Simulation summary

## Sr3FeRhO7 (space group I4mm)
r2SCAN+U results
states at the Fermi level: 0.21 per eV per atom